A La(Hf)-Cu(i) pair in baddeleyite-type HfO2 (charge +1, spin 1/2, about C1 symmetry, nucleus: O with 1 Cu at 1.92 Å and 3 Hf at 2.13 to 2.21 Å, 1.92 Å from the atom with the most spin) was studied in DD-PBE0 on HSE06 geometries, where its a_iso(¹⁷O) equals -40.0 MHz, its anisotropic part b of the ¹⁷O hyperfine interaction (A∥ = a_iso + 2b) equals -17.3 MHz, its CQ(¹⁷O) equals -3.32 MHz and its local spin population from Voronoi analysis equals 0.096 electrons.
an O vacancy–N complex in the interface region of SiO2 on Si(001), model no. 2 (0.8 angstroms inside the silicon from interface 1) was studied in hybrid DFT (HSE06) (remark: one site in one model; its depth differs with its charge), where its total spin magnetisation in charge state +1 equals 0.00 μB, its distance from the N atom to its nearest bonded neighbor, Si, in the +1 charge state equals 1.666 Å and its IAO partial charge on N (charge state +1) equals -1.06 e.
Within r2SCAN+rVV10, the reaction Ta(NMe2)5 → Ta(NMe2)4* + NMe2* (dissociative adsorption) on pristine α-quartz SiO2(0001) reconstructed to close the surface with siloxane bridges (lateral cell size 1.44 nm²) (remark: another bond may react more easily; may be largely strain) is found to have a final length of the Ta-O bond formed in the reaction of 2.08 Å and a final length of the N-Si bond formed in the reaction of 1.71 Å.
A surface Zn atom (bonded to 4 O; 1.3 Å below the adsorbate-free surface's top heavy atom; one of 2 alike) beside the adsorbed product of the step O-SnMe3* + H2O → O-SnMe2(OH)* + CH4 (earlier: SnMe4 binds at O-H and loses Me as CH4) on hydroxyl-terminated wurtzite ZnO(0001) with bridging OH at a surface density of 5.6 nm⁻² (adsorbed at an areal density of 0.92/nm²) was studied in HSE06 ΔSCF on r2SCAN+rVV10 geometries (remark: its lab check passed, but had no case like this; the slab has an unscreened polarization field; the slab's own field lowers the top's lines by roughly 0.2 eV against the substrate's; the product may have lower forms), where its Zn 2p3/2 core-level shift with respect to the substrate line equals 0.49 eV.
NiCl2/Al(CH3)3/H2 thermal ALD of Ni2Al3 (dosed in that order) on Al-terminated Ni2Al3(10-11) (doses: 10 Pa for 2 s then 100 Pa for 10 s then 100 Pa for 10 s, with 5 s purges) was studied in a mean-field microkinetic model on rev-vdW-DF2 (worse than guessing on published processes) (remark: this model missed its lab check; growth may be false or begin too cold, as the functionals may put it too far downhill; growth from the precursor alone may be false; no growth of Ni2Al3, with solid C favoured; growth may be false, as a reactant would probably just condense), where its net growth per cycle of aluminum at a deposition temperature of 100 °C equals 0.00 atoms/nm², its net growth per cycle of nickel at a deposition temperature of 100 °C equals 0.00 atoms/nm², its net growth per cycle of aluminum at a deposition temperature of 200 °C equals 0.044 atoms/nm² and its net growth per cycle of nickel at a deposition temperature of 200 °C equals 0.042 atoms/nm².
Within HSE06 ΔSCF on HSE06+D3(BJ) geometries, an Al atom (bonded to 4 O at 1.68 to 1.84 Å; 1.7 Å from the defect's centre; 2.4 Å into the amorphous Al2O3 from the interface) at an O dangling bond (backed by two Al) (charge -1; 1.5 Å into the amorphous Al2O3 from the interface) in a stack of amorphous Al2O3 on monolayer WSe2 (remark: atoms' shifts narrowly missed their lab check; one small model of the interface; the frozen core made Al's shifts 12% off in test molecules) is found to have an EB(Al 2p, with defect) − EB(Al 2p, same atom without defect) of -1.43 eV.
Within DFT (r2SCAN), a F(C)-Ge(Si) pair in 4H-SiC (4H host, complex of charge +3 spanning the C site (4 Si atoms 1.88–1.90 Å away) and the Si site (4 C atoms 1.89–1.90 Å away)) is found to have a C Bader charge (one atom, 2.3 Å from the defect center) of -2.38 e, a q_Bader(C) averaged over 2 atoms 2.4 Å from the defect center of -2.38 e, a Si Bader charge (one atom, 2.6 Å from the defect center) of 2.83 e, a q_Bader(Si) averaged over 2 atoms 2.8 Å from the defect center of 2.71 e, a q_Bader(C) averaged over 2 atoms 3.2 Å from the defect center of -2.76 e and a q_Bader(C) averaged over 2 atoms 3.3 Å from the defect center of -2.75 e.
Within transition-state theory with Eckart tunneling on PW6B95-D3(BJ)//ωB97X-D3(BJ), the gas-phase abstraction PtCl2(CO)2 + GeH3 → PtCl(CO)2 + GeH3Cl (remark: not checked against measurements; overstated, as the saddle lies below the reactants; strong spin-orbit coupling is left out) is found to have a log10 of the bimolecular rate constant in cm³/(molecule·s) at 100 °C (high-pressure limit) of -9.6, a log10 of the bimolecular rate constant in cm³/(molecule·s) at 200 °C (high-pressure limit) of -10.0, a log10 of the bimolecular rate constant in cm³/(molecule·s) at 300 °C (high-pressure limit) of -10.5 and a log10 of the bimolecular rate constant in cm³/(molecule·s) at 400 °C (high-pressure limit) of -10.9.
Within LAK on r2SCAN geometries, an O atom (bonded to 3 Ga and 1 Zn; 3.02 Å from the defect) at interstitial H (charge -1; as a hydroxyl; nearest metals Ga at 2.4 Å, Zn at 2.5 Å, Zn at 2.5 Å, Ga at 2.6 Å and Ga at 2.7 Å) in amorphous Ga-Zn oxide (Ga:Zn = 5:1) (remark: such values missed their lab check; a learned potential made the glass; metals trap two of the electrons; includes a lasting rearrangement of the glass) is found to have an oxygen-17 quadrupolar coupling C_Q of -2.96 MHz.
Within hybrid DFT (HSE06), a Si(Al)-Y(Al) pair in w-AlN (ground-state configuration in each charge state) (remark: a charge isn't stable at this strain; not checked against measurements) is found to have a thermodynamic transition level ε(0/-1) relative to the valence band maximum under +2% biaxial strain in the (001) plane of 4.995 eV.
Pd(Ge) in zinc-blende Ge0.5Si0.5 was studied in hybrid DFT (HSE06), where its distance between Pd and its nearest neighbor Si in the +1 charge state equals 2.37 Å and its displacement of Pd from the lattice site in charge state +1 equals 0.07 Å.
Within rev-vdW-DF2, the reaction Ir(EtCp)(chd)* → Ir(cyclo[C(CHCH3)CHCHCHCH])(chd)* + H* on Ir(111) precovered with 3.7 NH per nm² (1.61 nm² cell, chd: 1,3-cyclohexadiene) (remark: this method missed its lab check on clean surfaces' barriers; the layer has a lower arrangement that the search missed; the search may have missed a lower arrangement of the layer) is found to have an Ea from the adsorbed reactant of 1.18 eV.
Within binary-encounter-Bethe (BEB) theory on G0W0 levels//ωB97X-D3(BJ), gaseous P(NMe2)2 (name: bis(dimethylamido)phosphorus) (remark: not checked against measurements) is found to have an energy of the electron-impact ionisation cross-section maximum of 70 eV.
A Ge(C)-N(C) pair in cubic diamond (C) (ground-state configuration in each charge state) was studied in hybrid DFT (HSE06), where its lowest of the three principal elastic dipole components, charge +1, Fermi level pinned to the VBM (positive = lattice dilation) equals 28.3 eV, its median eigenvalue of Pij for q = +1 and EF = Ev (positive = lattice expansion) equals 31.3 eV and its largest principal elastic dipole component, q = +1, Fermi level referenced to and set at the VBM (positive sign for lattice dilation) equals 31.3 eV.
SiH2Cl adsorbed on a MnP-type RhSi(011) slab (axes b < a < c), Si-terminated and precovered with 20.2 Rh per nm² (lateral cell area: 1.58 nm²) was studied in rev-vdW-DF2 (remark: a bond is so stretched that an adsorbate may be little more than its pieces; an adsorbed state may be short-lived), where its total net Bader charge summed over the adsorbate atoms equals 0.53 e, its ΔWF on adsorption equals 0.11 eV and its wavenumber of the stiffest harmonic adsorbate mode equals 1790 1/cm.
A C atom (bonded to 3 H and N; one of 2 alike) of intact adsorbed HNMe2 on clean (-111)-oriented monoclinic ZrO2 surface (adsorbed at an areal density of 0.75/nm²) was studied in r2SCAN+rVV10, where its shortest C–H bond length equals 1.09 Å, its d_max(C–H) equals 1.10 Å, its C-N bond distance equals 1.47 Å and its height above the topmost non-hydrogen atom of the adsorbate-free surface equals 2.1 Å.
Within r2SCAN+rVV10, the reaction O-H* + TiF4 → O-TiF3* + HF (first ligand exchange) on hydroxylated α-Al2O3(0001), with 15.3 bridging OH per nm² (1.37 nm² cell) is found to have an ε_HOMO of the product slab relative to the vacuum level after removal of any volatile product of -6.78 eV, a post-reaction slab LUMO (vs. vacuum, any volatile product removed) of -2.78 eV and an outward dipole of the supercell after the reaction and removal of any gaseous by-product, minus that of the pre-reaction surface of -0.92 e Å.
Within r2SCAN-D4//ωB97X-D3(BJ), gaseous Mo(OOH)Br3 (remark: the singlet is spin-contaminated, so the true gap may be twice this) is found to have a relative energy of the singlet (triplet taken as zero) of 38.6 kJ/mol.
Within DFT (r2SCAN), Li-Ta codoped zincblende AlN with 16.7% and 16.7% of the cations replaced, respectively (0 GPa, Al32Li8Ta8N48 quasirandom supercell, single configuration) (remark: not checked against measurements) is found to have an a-axis length of 4.478 Å.
Within HSE06 on r2SCAN geometries, a Ga atom (bonded to 4 O; 3.33 Å from the defect) at interstitial H (charge -1; as a hydroxyl; nearest metals Zn at 2.4 Å, Zn at 2.6 Å, Zn at 2.6 Å, Zn at 2.6 Å and Zn at 2.7 Å) in amorphous Ga-Zn oxide (Ga:Zn = 1:2) (remark: such values missed their lab check; a learned potential made the glass; metals trap two of the electrons, and in HSE06 such forms are almost never as stable as charge +1; includes a lasting rearrangement of the glass) is found to have a gallium-71 quadrupolar coupling C_Q of 12.2 MHz.
A neutral S atom on As's site in clean GaAs(111)B-2×2 (1.66 nm² cell) was studied in r2SCAN+rVV10, where its mean S–host bond length, layer 1, threefold site equals 2.36 Å and its mean host–S bond length, layer 5 equals 2.47 Å.
Within DFT (r2SCAN), a Ga atom (bonded to 4 O at 1.82 to 1.89 Å) (the higher in coupling of 2 such) in a-In–Ga–Zn–O with cation ratio In:Ga:Zn = 1:4:1 (defect-free quenched configuration #3) (remark: such values missed their lab check; a learned potential made the glass) is found to have a gallium-71 quadrupolar coupling C_Q of 21.2 MHz and an asymmetry parameter of the nuclear quadrupole interaction of 0.69.
An ordered monolayer of the carboxylic acid C12H22O2 (R-COOH → RCOO* + ½ H2, R = undec-10-enyl) on bare RuAl(110) (3.99 molecules per nm², 1 per cell) was studied in rev-vdW-DF2 (remark: this kind of calculation missed its lab check; r2SCAN+rVV10's magnetism here may be an artefact; such changes were mostly too negative), where its work-function modification Δϕ due to the coating equals -1.16 eV.
Within DFT (r2SCAN), Zn on Ga's site next to interstitial H in β-Ga2O3 (C2/m) (in its lowest form at each charge) (remark: not checked against measurements) is found to have a transition level ε(+/0) measured from the VBM of 0.04 eV, a ∂(ε(+1/0) − E_VBM)/∂P of -5 meV/GPa and a pressure dependence of the (+1/0) level depth below EC, d(EC − ET)/dP of 50 meV/GPa.
Within r2SCAN+rVV10, the reaction Si-H + H2 → Si-H + H2 of one molecule with one Si-H bond in hydrogenated amorphous SiCN with 21 atomic percent hydrogen (simulated as Si46N32C26H28) (min. found across such bonds) (remark: this method missed its lab check on reaction energies; the glass is a bond-switching model; this glass's gap and easiest reactions may be those of defects; an exchange, so it measures only a rearrangement of the glass) is found to have a final-state energy relative to the free reactant molecule and pristine glass (by-product in the gas phase, negative if exoergic) of 0.00 eV.
Within rev-vdW-DF2, conversion of surface-bound cyclo[CCCHCHCHCH] to cyclo[CCCCHCHCH] by O adatoms, with OH* as co-product, on Rh(100) is found to have a length of the breaking C-H bond in the transition state of 1.56 Å, a dTS(H-O), forming bond of 1.11 Å, an absolute value of the transition-state imaginary frequency, frozen slab of 647 1/cm, a net adsorbate charge at the transition state from Bader analysis of -0.97 e and a ZPVE correction to the forward barrier height of -0.13 eV.
Ga on Si's site next to interstitial Mn in diamond cubic Si (Fd-3m) (charge +1, spin 5/2, about C3v symmetry, nucleus: Mn with 1 Ga at 2.47 Å and 9 Si at 2.52 to 2.82 Å, part of the defect and with the most spin) was studied in hybrid DFT (HSE06) (remark: transition-metal guests' couplings missed their lab check; the orbital term is left out, and may be large), where its manganese-55 hyperfine tensor eigenvalue closest to zero equals -89.2 MHz, its intermediate-magnitude principal value of the ⁵⁵Mn hyperfine tensor equals -89.2 MHz, its ⁵⁵Mn principal hyperfine coupling constant (largest in magnitude) equals -91.5 MHz and its core-polarisation part of the ⁵⁵Mn Fermi contact term equals -207 MHz.
interstitial H in amorphous In-Ga-Zn oxide (In:Ga:Zn = 3:2:1) (174-atom sample no. 4) was studied in r2SCAN + transition-state theory (remark: a learned potential made the glass; the activation energy is too high, to judge by measurements), where its log10 of the diffusion pre-exponential factor D0 in cm²/s, charge state +1, 100 to 400 °C equals -1.9.
a Si dangling bond (backed by three O) with Al in place of the Si near the interface of SiO2 on Si0.75Ge0.25(001) strained to Si (3.6 Å into the amorphous SiO2 from interface 2) was studied in hybrid DFT (HSE06) (remark: one site in one model; shallow levels aren't counted), where its thermodynamically stable charge state for all Fermi levels in the Si0.75Ge0.25 gap equals 0.00 e.
Within HISS, interstitial H in amorphous In-Ga-Mg oxide (In:Ga:Mg = 1:1:1) (154-atom sample no. 3, Fermi level at the conduction band minimum, against ½H2) (remark: a learned potential made the glass; the activation energy is too high, to judge by measurements on In-Ga-Zn oxides) is found to have an E_form,min + E_mig (long-range), charge +1 of 1.23 eV.
An Al(Ga)-Mn(Ga) pair in wurtzite GaN (charge -1, spin 5/2, about C1 symmetry, nucleus: Ga with 4 N at 1.90 to 1.96 Å, 3.18 Å from the atom with the most spin) was studied in hybrid DFT (HSE06) (remark: the isotropic part lacks core polarization), where its principal value of A(⁶⁹Ga) closest to zero equals 7.65 MHz, its ⁶⁹Ga principal hyperfine coupling constant (second largest in magnitude) equals 8.48 MHz and its gallium-69 hyperfine parameter along the principal axis of strongest coupling equals 9.72 MHz.
Within HSE06 on r2SCAN geometries, an In atom (bonded to 4 O; 3.90 Å from the defect) at interstitial H (charge +1; as a hydroxyl; nearest metals Ga at 2.4 Å, Ga at 2.5 Å, Ga at 2.9 Å, Ga at 2.9 Å and In at 3.4 Å) in a-In–Ga–Zn–O with cation ratio In:Ga:Zn = 2:3:1 (remark: such values missed their lab check, which had only other elements; a learned potential made the glass) is found to have a C_Q (e²qQ/h) of ¹¹⁵In of -379 MHz.